Formula; Symmetry; System; Theory; Remark; Result
zinc-blende GaAs; -; S incorporated on the As sublattice neighboring Be incorporated on the Ga sublattice, charge 0, C3v symmetry, atom: the defect's S, with 1 Be and 3 Ga as neighbours; r2SCAN; -; "single-atom spring constant k_max along the stiffest direction with all other atoms clamped 6.92 eV/Å²; self-force constant along the middle principal axis with the rest of the lattice frozen 6.91 eV/Å²; on-site force constant along the softest direction (all other atoms fixed) 5.92 eV/Å²"
zinc blende AlN with Si on 8.33% of the cation sites and C on 8.33% of the anion sites; -; stress-free, one quasi-random Al44Si4C4N44 cell; HSE06 on r²SCAN+rVV10 geometries; this method missed its lab check; calculated energy gap (counting any defect levels) 3.42 eV
F-43m AlAs with [Mg_Al] = 1.4×10²¹ cm⁻³ (6.25% of Al sites); -; neutral dopants on a regular lattice, r2SCAN cell of the dopant-free crystal, SOC off; TASK on r²SCAN geometries; not checked against measurements; number of free holes per dopant atom 1
ZnO (P63mc) with Ge on 2.78% of the Zn sites (1.2×10²¹ cm⁻³); -; periodic array of neutral dopants, at the undoped r2SCAN lattice, site symmetry 3m, no spin-orbit coupling; TASK on r²SCAN geometries; "not checked against measurements; another form is close in energy, and other methods may prefer it; the Fermi level is uncertain"; Fermi energy measured from the bottom of the conduction band 1.624 eV
the reaction CoCp(CO)2* → CoCp(CO)* + CO* on Co/Si-terminated CoSi(100) precovered with 20.5 Co per nm²; -; 1.56 nm² cell; harmonic transition-state theory on RPBE//rev-vdW-DF2; "may include the slab's own magnetism; a pose with a barely broken bond is lower; an adsorbate's ring lies on the surface, and has nearly left its metal; an adsorbed state may be short-lived; it may split as it lands; no saddle was found on the path; may be too fast, as any rise to the separated fragments isn't counted"; "decadic logarithm of the forward rate coefficient in s⁻¹ at 200 °C 12.1; decadic logarithm of the forward rate coefficient in s⁻¹ at 300 °C 12.3; decadic logarithm of the forward rate coefficient in s⁻¹ at 400 °C 12.4"
Ru; Fm-3m; cleavage on the (311) plane, interlayer spacing 1.14 Å at the cleavage plane; r2SCAN; r2SCAN probably overstates the clean faces' magnetism; "tensile stress across the cleavage plane when rigidly opened by 1.4 Å 25.7 GPa; tensile stress across the cleavage plane when rigidly opened by 1.9 Å 16.0 GPa; tensile stress across the cleavage plane when rigidly opened by 2.6 Å 7.11 GPa; tensile stress across the cleavage plane when rigidly opened by 3.6 Å 2.02 GPa"
reaction 19/2 TiSi(s) + TiCpCl3(g) → 19/4 TiSi2(s) + 5 TiC(s) + 3/4 TiCl4(g) + 5/2 H2(g); -; -; rev-vdW-DF2; this method missed its lab check, putting depositions too far uphill; "reaction energy without zero-point or thermal corrections -2.34 eV; ΔrG at 200 °C, pi = 1 bar for every gas -4.24 eV; ΔrG at 300 °C, pi = 1 bar for every gas -4.49 eV; ΔrG at 400 °C, pi = 1 bar for every gas -4.74 eV"
H2O adsorbed on the Rh(111) surface precovered with 3.0 × 10^14 CH2CHCH2/cm²; -; lateral cell area: 1.01 nm²; rev-vdW-DF2; "this method missed its lab check on clean surfaces; it binds differently on the clean surface"; adsorption energy difference from the bare surface (positive if weaker) 0.16 eV
WC; P-6m2; WC-type structure, under a constant hydrostatic pressure of 4 GPa, in shear on (0001) along [1-100], other stresses relaxed, stress and strain counted from the hydrostatic state; r2SCAN; -; "length of the most stretched W–C bond at 14% shear strain 2.424 angstrom; length of the most stretched W–C bond at 15.7% shear strain 2.477 angstrom; length of the most stretched W–C bond at 17.5% shear strain 2.539 angstrom; length of the most stretched W–C bond at 21% shear strain 2.657 angstrom"
ZrO2 (Pca2₁) doped with Ce at 12.5% of the cation sublattice; -; (001) film, biaxial strain ε = 0%, one Zr28Ce4O64 quasirandom cell, lowest-lying unconstrained +P to −P path found, 32 f.u.; r2SCAN; not checked against measurements; ferroelectric switching energy barrier 23.1 meV per formula unit
diamond-cubic Ge; -; substitutional N impurity neighboring a substitutional In impurity, at the measured lattice, charge -1, spin 1/2, about C3v symmetry, nucleus: Ge with 4 Ge at 2.45 to 2.46 Å, 9.72 Å from the atom with the most spin, mean of 3 alike; HSE06; "the cell is far too small for this state; sensitive to the k-mesh; rough, as it's sensitive to the k-mesh; the isotropic part lacks core polarization"; "germanium-73 hyperfine tensor eigenvalue closest to zero -6.66 MHz; ⁷³Ge A-tensor principal component (second largest in magnitude) -6.66 MHz; largest-magnitude principal value of the ⁷³Ge hyperfine tensor -7.06 MHz"
single Ge interstitial in silicon-rich amorphous SiN:H with 13% H content; -; charge state 0, averaged over cells; r2SCAN; the glass is a bond-switching model; "net magnetic moment (spin) before the hop 0.0 Bohr magnetons; closest-atom distance from Ge at the starting site for migration 1.73 angstrom; E_strain of the glass (initial state of migration) 3.81 eV"
α-cristobalite SiO2(101) surface with 4.9 single silanol groups/nm²; -; "reaction O-AlEt2* + H2 → O-AlHEt* + C2H6 (co-reactant's ligand exchange; following O-H* + AlEt3 → O-AlEt2* + C2H6; the grafted Al is bonded to one O and one OH of the surface), lateral cell size 1.63 nm²"; RPBE//r²SCAN+rVV10; r2SCAN+rVV10 missed its lab check on barriers; "barrier height ΔE‡ referenced to the adsorbed reactant state 1.40 eV; transition state energy ETS referenced to the non-interacting reactants 1.43 eV; reverse activation barrier Ea,r with respect to the adsorbed products 1.38 eV"
gas-phase ion-pair formation e⁻ + LaPhCl2 → LaCl2⁺ + Ph⁻ + e⁻; -; -; CCSD(T)//ωB97X-D3(BJ); not checked against measurements; 0 K thermochemical threshold energy 8.27 eV
GaN; P63mc; Be on Ga's site at the threading edge (a-type) dislocation, Burgers vector 1/3⟨11-20⟩, line along [0001], glide plane (1-100), core structure: 8 ring, one defect per 10.4 Å of line; r2SCAN; not checked against measurements; ε(0/-1) − E_VBM,bulk at the core 0.82 eV
In-Zn-O in the amorphous phase (In:Zn at. ratio 5:1); -; "O atom (bonded to 3 In and 1 Zn; 2.17 Å from the defect) at an O vacancy holding two H (charge +2; as one H on metal and a hydroxyl; the missing O was bonded to 3 In; nearest metals In at 2.0 Å, In at 2.1 Å, In at 2.3 Å, Zn at 3.4 Å and In at 3.6 Å)"; LAK on r²SCAN geometries; "such values missed their lab check; a learned potential made the glass"; nuclear quadrupole coupling constant C_Q of ¹⁷O 1.94 MHz
bare anatase TiO2(001) surface; -; etch step Cl2(g) → Cl (on 1 O and 1 Ti) + Cl (on 1 Ti), with the surface's Ti-O parted (Cl2 breaking its Cl-Cl bond), A = 1.28 nm² per surface cell; r²SCAN+rVV10; "the saddle covers only a later part of the step; the surface is metastable, as it has a lower form"; "Bader atomic charge of the reacting titanium atom in the transition-state structure 2.26 e; Bader atomic charge of the reacting oxygen atom in the transition-state structure -0.84 e"
gas-phase ligand-exchange reaction TaCl5 + Ga(CH3)3 → Ta(CH3)Cl4 + Ga(CH3)2Cl; -; -; ωB97M-V//ωB97X-D3(BJ); -; "ratio of the Eckart tunneling-corrected to the uncorrected rate constant for the highest TS at 100 °C 1; ratio of the Eckart tunneling-corrected to the uncorrected rate constant for the highest TS at 200 °C 1; ratio of the Eckart tunneling-corrected to the uncorrected rate constant for the highest TS at 300 °C 1; ratio of the Eckart tunneling-corrected to the uncorrected rate constant for the highest TS at 400 °C 1"
polar o-Hf0.25Zr0.75O2 with 6.25% of the cations replaced by Mg and 3.12% of the O sites left vacant as compensation; -; zero stress, one Zr23Hf7Mg2O62 SQS supercell, coherent switching path through the t-phase; LDA; not checked against measurements; "ferroelectric switching energy barrier 18.1 meV per formula unit; energy offset of the reversed-polarization state from the starting state, without dopant migration 6.0 meV per formula unit; half of the polarisation reversal 2P_s along the c-axis 47.1 μC/cm2"
amorphous Ga-Zn oxide (Ga:Zn = 1:1); -; "Zn atom (bonded to 4 O; 3.58 Å from the defect) at an O vacancy holding two H (charge 0; as two H on metals; the missing O was bonded to 2 Ga and 1 Zn; nearest metals Ga at 1.7 Å, Ga at 2.9 Å, Ga at 3.1 Å, Zn at 3.6 Å and Ga at 3.7 Å)"; HSE06 on r²SCAN geometries; "such values missed their lab check; a learned potential made the glass; includes a lasting rearrangement of the glass"; ⁶⁷Zn C_Q 11.2 MHz
β-Si3N4(0001) with 6.0 OH and 6.0 NH per nm², after replacing 0.7 OH per nm² by Br; -; reaction OH(surface) + HBr(g) → Br(surface) + H2O(g), 1.50 nm² cell; r²SCAN+rVV10; "not checked against measurements; the starting surface has a lower form"; average reaction energy from zero to this coverage 0.39 eV
diffusion of the pair of substitutional S and a vacancy on Al sites along the Σ3 (111)[1-10] symmetric tilt grain boundary in CsCl-type IrAl; -; -; r2SCAN; not checked against measurements; segregation energy relative to the same defect in bulk IrAl (negative = favourable) 0.04 eV
bare bixbyite Y2O3(111); -; reaction YCl3* + TMEDA(g) → YCl3(TMEDA)* (TMEDA = tetramethylethylenediamine) at a top Y atom (originally bonded to 5 O), 1.94 nm² cell; RPBE//r²SCAN+rVV10; "not checked against measurements; a state may be metastable"; ligand uptake energy (negative = exothermic) 0.46 eV
two-step thermal ALD cycle (Ni(EtCp)2 / AlH(CH3)2) depositing Ni2Al3 on Al-terminated Ni2Al3(10-11); -; doses: 10 Pa for 2 s then 100 Pa for 10 s, with 5 s purges; a mean-field microkinetic model on rev-vdW-DF2 (worse than guessing on published processes); "this model missed its lab check; the model has no sink for the precursor's carbon, so any that stays limits growth; the cycles deposit an excess of the co-reactant's metal, with solid Al4C3 favoured; the co-reactant alone keeps depositing its own metal"; "net Al gain per ALD cycle at a substrate temperature of 100 °C 460 atoms/nm²; net Ni gain per ALD cycle at a substrate temperature of 100 °C 0.00 atoms/nm²"
solid Pt(C10H5F7NO)2 (C10H5F7NO has SMILES [O-]C(=Cc1ccccn1)C(F)(F)C(F)(F)C(F)(F)F); -; P21/c molecular solid, 2 f.u. in each primitive cell, hypothetical packing borrowed from the analogous palladium compound; rev-vdW-DF2; "this method missed its lab check on differences between like compounds; this functional's sublimation energies depend on the pseudopotentials"; subl. enthalpy (298 K) 159.3 kJ mol⁻¹
W diffusion along the coincidence-site-lattice interface between Mo(110) and Ti-terminated TiN(111); -; 14:13 heterointerface supercell, azimuthal angle 0.8°, misfit strain of 0.2% and -2.7% accommodated in TiN; PBEsol; "the same calculation in r2SCAN missed its lab check; an idealized interface"; "excess energy of W on a substitutional site over the most favorable W configuration there 0.00 eV; substitutional tungsten–molybdenum vacancy pair energy relative to the most stable tungsten state there 2.91 eV"
CoAl; Pm-3m; randomly placed interstitial O atoms, 2.8 per 100 lattice sites, begun with parallel moments; LDA on PBEsol geometries; the interstitials may not be on their most stable site; "magnetic moment magnitude averaged over atoms 0.00 Bohr magnetons; max. abs. site magnetic moment 0.01 Bohr magnetons"
gaseous SiMe(NC4H8); -; name: methyl(pyrrolidino)silicon; binary-encounter-Bethe (BEB) theory on G0W0 levels//ωB97X-D3(BJ); this method missed its lab check; maximum total EI cross section 20.4 Å²
reaction in which HF2⁻, accompanied by NH4⁺, splits the Si–N bond of the silicon nitride model fragment Si(NH2)2(OH)-N(SiH3)2 in an aqueous medium; -; explicit solvation by 3 extra waters, 1 molar etchant in preassociated form, associative channel; ωB97M-V/C-PCM//B3LYP-D4; this method missed its lab check; Gibbs free energy change from the separated reactants to the product complex at 25 °C -42.9 kJ mol⁻¹
amorphous InGaZnO_x (In/Ga/Zn molar ratio 5/1/6); -; "In atom (with a share of the trapped electrons; neighbours O at 2.14, 2.15 and 2.20 Å; nearest metal Ga at 2.77 Å; 1.7 Å from the defect) at an O vacancy holding one H (charge -1; as H on metal; the missing O was bonded to 2 In and 1 Ga; nearest metals Ga at 1.6 Å, In at 1.7 Å, In at 2.4 Å, Zn at 3.3 Å and Zn at 3.7 Å)"; LAK ΔSCF on r²SCAN geometries; "not checked against measurements; a learned potential made the glass; it may ionize in a larger cell; metals trap two of the electrons, and in HSE06 such forms are almost never as stable as charge +1; without the cell's charged background, about 0.2 eV higher per unit of positive charge"; In 3d core-level shift (CLS) from the mean In binding energy in the pristine film -0.41 eV
H3O⁺-mediated hydrolysis of the Si–O bond of Si(OH)3-OH in water; -; 6 added explicit waters, c(etchant) = 1 mol/L, along the associative path; r²SCAN-D4/SMD//B3LYP-D4; "this method missed its lab check; in ωB97M-V/SMD it lies below a neighboring minimum, so is no barrier from that side; probably too high, as the hydronium must stay beside the bond"; "activation free energy ΔG‡ from the isolated reactants to TS1 at 25 °C (H transfer with formation of the Si-O bond) 56.0 kJ mol⁻¹; G(TS2) − G(separated reactants) for H transfer at 25 °C 50.1 kJ mol⁻¹"
rutile SnO2; P42/mnm; Ca on Sn's site, charge -1, spin 1/2, about Cs symmetry, nucleus: Sn with 6 O at 1.96 to 2.14 Å, 2.14 Å from the atom with the most spin; DD-PBE0 on HSE06 geometries; the isotropic part lacks core polarization; "isotropic ¹¹⁹Sn hyperfine coupling constant A_iso 111 MHz; A_dip(¹¹⁹Sn) (A∥ = A_iso + 2A_dip) 5.56 MHz"